Computed values

- triclinic C10H20N6NiO8S2 (P-1, no. 2): r2SCAN+rVV10 effective mass of electrons 7.60 m₀
- KGdP2O7 (C2): r²SCAN calculated E_g^dir 4.89 eV